DFT results

| Compound | Symmetry | Method | DOS within ~0.4 eV of E_F [states/eV per atom] | ΔH_mix relative to La₈P₃NS₃ (R3̄m) and La₈As₃NS₃ (R3̄m) [meV/atom] |
|---|---|---|---|---|
| monoclinic La₈AsP₂NS₃ | C2/m | r2SCAN meta-GGA | 0.601 | 1.449 |